According to DFT (PBEsol), Nb_2 on α-Al₂O₃(0001) with 15.3 μ-OH per nm² (hydroxylated surface) (unreacted with the surface) (remark: the same calculation in r2SCAN+rVV10 missed its lab check; may include a change of the surface itself; rests on an intact structure that is metastable against reacting with the surface) has an energy of the heaped or upright form less the flat-lying form of 0.50 eV.

At the r2SCAN meta-GGA level, an O atom (bonded to 3 In and 1 Zn; 3.72 Å from the defect) at an O vacancy holding one H (charge -1; as H on metal; the missing O was bonded to 1 In and 2 Zn; nearest metals Zn at 1.7 Å, Zn at 1.9 Å, In at 2.3 Å, Ga at 3.3 Å and Ga at 3.7 Å) in In-Ga-Zn oxide (amorphous, 1:2:1 metal atomic ratio) (remark: not checked against measurements; a learned potential made the glass; metals trap two of the electrons, and in HSE06 such forms are almost never as stable as charge +1; without the cell's charged background, about 0.2 eV higher per unit of positive charge; with the core hole its sign may differ) shows an initial-state O 1s binding-energy shift (relative to its element's mean in the defect-free film) of 0.40 eV and an initial-state O 1s binding-energy shift (relative to the same atom without the defect) of 0.11 eV.

At the rev-vdW-DF2 level, the band of the Hf-O stretch of O bonded to Hf and Mo (mixed with the Mo-Cl stretch of Cl bonded to Mo; one mode per cell) at the reacting site after the step MoCl5 → MoCl4* + Cl* on pristine m-HfO₂(-111) surface (1.3 nm² cell) (remark: such values missed their lab check in r2SCAN+rVV10; the product may have lower forms) shows a harmonic wavenumber of 394 cm-1.

At the HSE06 hybrid DFT level, interstitial zinc (Znᵢ) in stibnite Sb₂S₃ (Pnma) shows a distance from the Zn atom to its nearest neighbour, S (charge +2) of 2.31 Å and a distance from the Zn atom to its nearest neighbour, S (charge 0) of 2.30 Å.

According to r2SCAN+rVV10, BaTiO₃ perovskite, 2 Ba replaced by K and 2 Ti replaced by Ta, 8 formula units (one quasi-random cell, stress-free, space group Cm, pseudocubic axes a ≤ b ≤ c) (remark: not checked against measurements; the cell is polar, so this may be a frozen ferroelectric's response; includes local shifts around the defects) has an ionic polarization from formal charges of 18.5 μC/cm².

According to rev-vdW-DF2, the reaction NiCp(NO)* → Ni(Cp)* + NO* on Al/Ni-terminated NiAl(110) precovered with 12.8 Al per nm² (0.94 nm² cell) (remark: this method missed its lab check on clean surfaces' barriers; the surface itself rearranges; it binds differently on the clean surface) has an energy of the transition state less that on the clean surface, both relative to the gas of -1.04 eV.

According to r2SCAN on HSE06 geometries, a magnesium–vacancy defect pair (MgAl–VN) in AlN (aluminum nitride) (charge -1, spin 1/2, about Cs symmetry, nucleus: Al with 3 N at 1.90 Å, with the most spin) (remark: the isotropic part lacks core polarization) has an isotropic ²⁷Al hyperfine coupling a of 435 MHz and an axial ²⁷Al hyperfine coupling b (A∥ = a + 2b) of 27.2 MHz.

At the r2SCAN+rVV10 level, initially bare Si(111), with adatoms and rest atoms (2×2), after adsorbing 11.7 Cl per nm² (1.53 nm² cell) (remark: a rebuilt layer, which a real surface needn't reach) shows a mean Bader charge before the modification (surface Si bonded to 1 Cl of the added atoms) of 0.01 e, a mean Bader charge after the modification (surface Si bonded to 1 Cl of the added atoms) of 0.67 e, a mean length of the intact back bonds to Si before the modification (surface Si bonded to 1 Cl of the added atoms) of 2.385 Å and a mean length of the intact back bonds to Si after the modification (surface Si bonded to 1 Cl of the added atoms) of 2.347 Å.

At the harmonic transition-state theory on r2SCAN+rVV10//rev-vdW-DF2 level, SiH(CH₃)₃* → Si(CH₃)₃* + H* on Ir(111) precovered with 7.8 Cl/nm² (1.03 nm² cell) (remark: the same calculation in rev-vdW-DF2 missed its lab check on clean surfaces' barriers; the search may have missed a lower arrangement of the layer; any barrier to entering the layer is left out; may be too fast, as any rise to the separated fragments isn't counted) shows a log10 of the reaction probability per collision from the gas (300 °C, if the layer doesn't block it) of -4.7.

At the RPBE//rev-vdW-DF2 level, SiH₃Cl(ads) → SiH₂Cl(ads) + H(ads) on Mo₃Si(110) (Si termination, I precoverage 5.9 nm⁻²) (1.35 nm² cell) (remark: the layer rearranges into a higher form than its reference, and a lower one may exist; getting through the layer probably has a higher barrier) shows a reverse activation barrier from the separately adsorbed products of 0.03 eV and an energy of the transition state relative to the gas-phase reactant of 1.52 eV.

At the rev-vdW-DF2 level, CCHCC* dissociation to CCCC* + H* on the RuAl(110) surface exposing both Al and Ru shows a C-H distance in the transition state (breaking bond) of 1.51 Å, a magnitude of the transition state's imaginary frequency (rigid slab) of 934 cm-1, a net Bader charge on the adsorbate in the transition state of -1.96 e and a zero-point correction to the forward barrier of -0.15 eV.

At the transition-state theory on rev-vdW-DF2//r2SCAN+rVV10 level, the reaction H2 → H* + H* (dissociative adsorption) on W(110) with a half-monolayer (2×1) array of O adatoms in 3-fold hollow positions (1.13 nm² cell) (remark: r2SCAN+rVV10 missed its lab check on barriers; a barrierless path may exist) shows a log10 of the rate of crossing the barrier in s⁻¹ (from the gas at 1 Torr, per free site, 100 °C) of 3.5, a log10 of the rate of crossing the barrier in s⁻¹ (from the gas at 1 Torr, per free site, 200 °C) of 3.8, a log10 of the rate of crossing the barrier in s⁻¹ (from the gas at 1 Torr, per free site, 300 °C) of 4.0 and a log10 of the rate of crossing the barrier in s⁻¹ (from the gas at 1 Torr, per free site, 400 °C) of 4.2.

At the r2SCAN ΔSCF level, a tantalum–vacancy defect pair (TaHf–VO) in HfZrO₄ (hafnium zirconium oxide) (Pc) (polar orthorhombic phase, Hf and Zr in alternate (001) planes, charge +1, on the O site with 2 Hf at 2.13 to 2.25 Å and 2 Zr at 2.13 to 2.26 Å, atom: Ta with 6 O at 1.93 to 2.19 Å, part of the defect) (remark: such values missed their lab check, which had only other elements; the frozen core may make Ta's shifts 10 to 20% too large) shows a core-level Ta 4f binding-energy shift (relative to Ta on Hf's site at charge +1) of -1.31 eV, an initial-state part of the Ta 4f shift (relative to Ta on Hf's site at charge +1) of -0.82 eV and a final-state (screening) part of the Ta 4f shift (relative to Ta on Hf's site at charge +1) of -0.49 eV.

At the HSE06-D3(BJ)//r2SCAN+rVV10 level, the etch step (*O)3Si(NH2) + HCl(g) → (*O)3SiCl + NH3(g) (HCl replacing NH2) on α-cristobalite SiO2(101) with 4.9 NH2 per nm² (1.63 nm² cell) (remark: the surface is metastable, as it has a lower form) shows a calculated gap of the thin slab with its surface states (before the step) of 6.05 eV, a highest occupied level of the slab (before the step, relative to vacuum) of -6.70 eV, a lowest unoccupied level of the slab (before the step, relative to vacuum) of -0.64 eV, a calculated gap of the thin slab with its surface states (after the step, with any gaseous product gone) of 5.88 eV, a highest occupied level of the slab (after the step, with any gaseous product gone, relative to vacuum) of -6.74 eV and a lowest unoccupied level of the slab (after the step, with any gaseous product gone, relative to vacuum) of -0.86 eV.

At the HSE06 hybrid DFT level, a phosphorus–fluorine defect pair (P(Si)–Fᵢ) in 4H-SiC (4H polytype, charge +1, spin 1/2, on the quasi-cubic site of Si, about C1 symmetry, nucleus: Si with 4 C at 1.87 to 1.89 Å, 4.39 Å from the atom with the most spin) (remark: this charge is never the stable one; the isotropic part lacks core polarization) shows an isotropic ²⁹Si hyperfine coupling a of -15.8 MHz and an axial ²⁹Si hyperfine coupling b (A∥ = a + 2b) of -2.76 MHz.

At the r2SCAN + T-matrix level, interstitial zinc (Znᵢ) in Ge (neutral) (remark: not checked against measurements; sensitive to a small gap between the defect's levels) shows a lowest resonant phonon-scattering frequency (sharp or broad, from the scattering phase shifts) of 1.7 THz.

According to HSE06+D3(BJ)//r2SCAN+rVV10, cobalt cluster (n = 6) on a bare monoclinic-phase ZrO₂(-111) substrate (lowest form found, unreacted with the surface) (remark: the same calculation in r2SCAN+rVV10 missed its lab check) has a binding energy per atom against free atoms (positive if bound) of 2.50 eV and an energy to split into adsorbed clusters of 4 and 2 atoms of 1.41 eV.

According to HSE06 hybrid DFT, a nitrogen–nitrogen defect pair (NO–NO) in zircon-type HfSiO₄ (charge +1, spin 1/2, about C1 symmetry, nucleus: O with 1 Si at 1.61 Å and 2 Hf at 2.13 to 2.30 Å, 2.83 Å from the atom with the most spin) (remark: a lower, rearranged state exists; the sign means little, as η is near 1) has a quadrupole coupling eQVzz/h of ¹⁷O of -2.86 MHz and a field-gradient asymmetry η of 0.90.

According to HSE06 hybrid DFT, V_Si close to the interface between nitrided SiO₂ and the polar faces of 4H-SiC (3.2 Å into the 4H-SiC from interface 1, the Si face, (0001), of 4H-SiC against nitrided SiO2) (remark: one site in one model; a metastable level; the defect moves or rebonds away from this site; a broken-symmetry spin state; this method missed its lab check) has a transition level above valence band of 4H-SiC (0/-1) of 2.21 eV.

At the harmonic transition-state theory on RPBE//rev-vdW-DF2 level, the reaction HCOOH* → HCOO* + H* on Ru(10-15) precovered with 1.2 dmpd per nm² (1.69 nm² cell, dmpd: 2,4-dimethylpentadienyl) shows a log10 of the forward rate constant in s⁻¹ (200 °C) of 13.0, a log10 of the forward rate constant in s⁻¹ (300 °C) of 13.1, a log10 of the forward rate constant in s⁻¹ (400 °C) of 13.1 and a log10 of the backward rate constant in s⁻¹ (300 °C, per site at unit coverages) of -0.1.

At the r2SCAN on HSE06 geometries level, an indium–lithium defect pair (InGa–LiGa) in GaN (gallium nitride) (charge 0, spin 1, about C1 symmetry, nucleus: Ga with 4 N at 1.91 to 1.96 Å, 1.96 Å from the atom with the most spin) (remark: the isotropic part lacks core polarization; in a test radical the isotropic part was over 25% off the all-electron value) shows an isotropic ⁶⁹Ga hyperfine coupling a of -48.0 MHz and an axial ⁶⁹Ga hyperfine coupling b (A∥ = a + 2b) of 1.12 MHz.

According to HSE06 ΔSCF on r2SCAN+rVV10 geometries, a C atom (in C7H12NOZr; bonded to H, 2 C and Zr; one of 5 alike) of the adsorbed product of the step O-Zr(C5H5)(NMe2)2* + H2O → O-Zr(C5H5)(NMe2)(OH)* + HNMe2 (earlier: ZrCp(NMe2)3 binds at O-H and loses NMe2 as HNMe2) on OH-terminated amorphous InGaZnO₄ (6.9 OH nm⁻²) (coverage 0.86 per nm²) (remark: not checked against measurements; one small patch, and a learned potential made the glass; the surface is metastable, as it has a lower form; the product may have lower forms) has a core-level C 1s binding-energy shift (relative to C bonded to H, 2 C and Zr in gaseous ZrCp(NMe2)3) of -0.67 eV.

At the PBEsol on rescaled r2SCAN geometries level, interstitial boron (Bᵢ) in MoSi₂ (molybdenum silicide) (I4/mmm) (most stable site, B next to 4 Si and 4 Mo, B taken from B2H6 with release of H2) (remark: not checked against measurements) shows a solution energy (without zero-point energy) of 2.11 eV and a solution energy (with zero-point energy from r2SCAN) of 1.79 eV.

At the harmonic transition-state theory on rev-vdW-DF2 level, the reaction Si3H8* → SiH3SiH2SiH2* + H* on Si-terminated CoSi2(111) precovered with 3.4 (EtCp) per nm² (1.49 nm² cell) (remark: this method missed its lab check on clean surfaces' barriers; the layer has a lower arrangement that the search missed; the barrier may be too high, as the path starts above the reactants' lowest state) shows a log10 of the forward rate constant in s⁻¹ (200 °C) of -9.2, a log10 of the forward rate constant in s⁻¹ (300 °C) of -5.7, a log10 of the forward rate constant in s⁻¹ (400 °C) of -3.3 and a log10 of the reaction probability per collision from the gas (300 °C, if the layer doesn't block it) of -18.7.